DFT results

Calculations on tetragonal ordered Cs2Hg0.5Cd0.5Sn in P42/m, No. 84 with r2SCAN+rVV10 yield a compression modulus of 12 GPa.
With r2SCAN, we obtain for tetragonal Sn2AuLi2 in I41/amd, No. 141 an average volume per atom of 20.8 Å3/atom.
Calculations on trigonal ordered Ta0.5Nb0.5MoCN in P3m1, No. 156 with r2SCAN yield a ρ of 10.21 g/cc, a signed distance to the hull of all other phases (positive above) of 80 meV atom⁻¹, a cohesive energy of 6.98 eV/atom and a total density of states (TDOS) at E_F of 0.36 per eV per atom.
With r2SCAN+rVV10, we obtain for FeSbSe in P21/c a shear modulus of 97 GPa and a Young modulus of 230 GPa.
Calculations on the tetragonal Ir3Sm5 (221) surface in P4/ncc, No. 130 with r2SCAN yield a surface energy γ of 1.09 J/m².
Calculations on orthorhombic Nb3Ni2SbO12 in Cmm2, No. 35 with Meep, on r2SCAN+U with the gap of HSE06 yield a wire-grid polarization extinction ratio (PER) at 193 nm of 35.3 dB and a TM transmittance of the wire grid at 193 nm of 28 %.
With r2SCAN, we obtain for hexagonal Al3IrHf2 in P63/mmc, No. 194 a compression modulus of 162 GPa.
With r2SCANh, we obtain for trigonal TiNdSbO6 in P312, No. 149 a ΔE_f of -2.83 eV/atom.
Calculations on orthorhombic NbZrAcO6 in Pna21, No. 33 with PBE0 yield a net magnetization of 0.00 Bohr magnetons per atom.
With rev-vdW-DF2, we obtain for orthorhombic PbSe in Cmcm, No. 63 a ΔE_f of -0.52 eV/atom. Experimentally, PbSe (clausthalite, Fm-3m) has a formation enthalpy of -100 kJ/mol (298.15 K).
Calculations on rhombohedral MoV3O6 in R3, No. 146 with r2SCAN+U, with HSE06's ε∞ yield a static ε_r of 16.3.
With r2SCAN, we obtain for tetragonal Rh5NbMg4 in P4/m, No. 83 a mean interband contribution to Im ε between 800 and 2500 nm of 38.1, a spectrally averaged (700–1350 nm) volume-normalised absorption of a small nanosphere in water of 5.9 μm² per μm³ and a spectrally averaged (400–700 nm) volume-normalised absorption of a small nanosphere in water of 13.6 μm² per μm³.
Calculations on ZnGaAlO4 in Imma (wavelength: 213, thickness: 1000, diameter: 30, bias: 2, gap: HSE06, bands: semilocal) with AMSET (on r2SCAN's bands) yield an electron mobility in the photodiode of 269.7 cm² V⁻¹ s⁻¹ and a μ_p in the photodiode of 16.0 cm² V⁻¹ s⁻¹.
Calculations on tetragonal Zr2N in P42/mnm, No. 136 with a learned potential, harmonic, on a structure that the potential relaxed and DFT didn't yield a lowest Γ-point optical phonon frequency from a machine-learned potential (negative if imaginary) of 58 cm^-1, a highest Γ-point phonon frequency without LO-TO splitting (machine-learning potential) of 559 cm^-1, a MLIP-predicted frequency of the softest cell-doubling mode (negative for an unstable mode) of 100 cm^-1, a largest imaginary phonon frequency from a machine-learning potential (given as negative, 0 if none) of 0 cm^-1, an upper limit of the phonon spectrum predicted by an ML potential of 559 cm^-1 and an average phonon frequency from a machine-learning interatomic potential of 292 cm^-1.
With HSE06, we obtain for triclinic ordered CaDyTiTa0.5Nb0.5O4N2 in P1, No. 1 (remark: 4f levels left out) a computed band gap E_g of 2.68 eV.
With r2SCAN, we obtain for the cubic Zn4B6O13 (111) surface in I-43m, No. 217 (remark: may be polar) a surface energy γ of 1.34 J/m².
With r2SCAN, we obtain for the (11-20) surface of Ac2S3 in R-3c a surface energy γ of 0.70 J/m².
With r2SCAN+rVV10, we obtain for the monoclinic Co2NiCaO6 (001) surface in C2/m, No. 12 (NSP calculation) a surface energy γ of 1.40 J/m².
Calculations on MgHg2In6P5S4 in I-4m2 with r2SCAN+rVV10 yield a net magnetization of 0.00 Bohr magnetons per atom.
Calculations on rhombohedral YO in R-3m, No. 166 with r2SCAN yield an average volume per atom of 18.1 Å3/atom.
Calculations on the rhombohedral Y4Ba3O9 (11-26) surface in R3, No. 146 with PBEsol yield a surface energy γ of 1.03 J/m².
Calculations on trigonal SnCd2Ge2Te3Se2 in P3m1, No. 156 with r2SCAN yield a ΔE_f of -0.33 eV/atom.
With r2SCAN+rVV10, we obtain for LiBiSe2 in P41212 a net magnetization of 0.00 Bohr magnetons per atom.
Calculations on rhombohedral SrGe3Si4 in R-3m, No. 166 with PBEsol yield a ρ of 3.91 g/cc, a signed distance to the hull of all other phases (positive above) of 39 meV atom⁻¹ and a total density of states (TDOS) at E_F of 0.07 per eV per atom.